Ti2TaVGe2 (space group P-4m2) was studied in r²SCAN, where its theoretical density equals 8.203 g cm⁻³, its ⟨d<sub>NN</sub>⟩ equals 2.608 Å, its a equals 3.661 Å, its lattice parameter c equals 7.142 Å and its Ta-site bond length averaged over the 8 nearest neighbours equals 2.631 Å.

Within r²SCAN, Ti<sub>3</sub>C<sub>2</sub>P (space group P6<sub>3</sub>/mmc) is found to have a theoretical density of 4.678 g cm⁻³, a ⟨d<sub>NN</sub>⟩ of 2.207 Å, an a of 3.153 Å, a lattice parameter c of 16.38 Å and an avg. 1NN shell distance (Ti site) of 2.173 Å.

stannic oxide (space group Ibam) was studied in r²SCAN, where its theoretical density equals 4.899 g cm⁻³, its ⟨d<sub>NN</sub>⟩ equals 1.962 Å, its a equals 4.009 Å, its unit-cell parameter b equals 13.72 Å, its lattice parameter c equals 11.14 Å and its average distance from Sn to its 4 nearest neighbors equals 1.979 Å. When SnO2 (P42/mnm) is measured, the density is 6.95 g/cm³ (298 K).

Within r²SCAN, Sn<sub>3</sub>PbSe<sub>2</sub>S<sub>2</sub> (space group Cmmm) is found to have a theoretical density of 6.156 g cm⁻³, a ⟨d<sub>NN</sub>⟩ of 2.961 Å, an a of 8.435 Å, a unit-cell parameter b of 11.90 Å, a lattice parameter c of 4.220 Å and an average distance from Se to its 6 nearest neighbors of 2.981 Å.

Within r²SCAN, CdZnLa<sub>2</sub> (space group Pmm2) is found to have a theoretical density of 6.808 g cm⁻³, a ⟨d<sub>NN</sub>⟩ of 3.268 Å, an a of 3.782 Å, a unit-cell parameter b of 5.281 Å, a lattice parameter c of 5.564 Å and a Cd-site bond length averaged over the 12 nearest neighbours of 3.412 Å.

YCr2GeSi (space group I4mm) was studied in PBEsol (remark: not the ground state), where its theoretical density equals 6.192 g cm⁻³, its ⟨d<sub>NN</sub>⟩ equals 2.499 Å, its a equals 3.817 Å, its lattice parameter c equals 10.81 Å and its Cr-site bond length averaged over the 4 nearest neighbours equals 2.400 Å.

Ca<sub>2</sub>SeTe (space group P4/mmm) was studied in r²SCAN, where its theoretical density equals 4.027 g cm⁻³, its ⟨d<sub>NN</sub>⟩ equals 3.092 Å, its a equals 4.373 Å, its lattice parameter c equals 6.184 Å and its min. NN distance for Ca equals 3.092 Å.

Cd<sub>2</sub>MgSe<sub>2</sub>Te (space group Imm2) was studied in r²SCAN, where its theoretical density equals 4.910 g cm⁻³, its ⟨d<sub>NN</sub>⟩ equals 2.635 Å, its a equals 4.413 Å, its unit-cell parameter b equals 13.18 Å, its lattice parameter c equals 6.219 Å and its Cd-site bond length averaged over the 4 nearest neighbours equals 2.709 Å.

Within r²SCAN, Zn<sub>2</sub>Cd<sub>2</sub>Mg<sub>2</sub>SeS<sub>5</sub> (space group P1) is found to have a theoretical density of 3.877 g cm⁻³, a ⟨d<sub>NN</sub>⟩ of 2.401 Å, an a of 6.952 Å, a unit-cell parameter b of 6.958 Å, a lattice parameter c of 6.977 Å and an average distance from Se to its 4 nearest neighbors of 2.530 Å.

NaSmO2 (space group I41/amd) was studied in PBEsol, where its theoretical density equals 5.973 g cm⁻³, its ⟨d<sub>NN</sub>⟩ equals 2.322 Å, its a equals 4.659 Å, its lattice parameter c equals 10.52 Å and its Sm-site bond length averaged over the 6 nearest neighbours equals 2.338 Å. When it is measured, a = 4.697, c = 10.64 Å (tetragonal α-LiFeO2 structure).

Within PBEsol, Hg4Te3S (space group P-43m) is found to have a theoretical density of 7.847 g cm⁻³, a ⟨d<sub>NN</sub>⟩ of 2.680 Å, an a of 6.363 Å, an average distance from Te to its 4 nearest neighbors of 2.810 Å and an average distance from S to its 4 nearest neighbors of 2.602 Å.

IrTi<sub>2</sub> (space group I4/mmm) was studied in r²SCAN, where its theoretical density equals 10.46 g cm⁻³, its ⟨d<sub>NN</sub>⟩ equals 2.681 Å, its a equals 3.063 Å, its lattice parameter c equals 9.747 Å and its Ir-site bond length averaged over the 8 nearest neighbours equals 2.681 Å.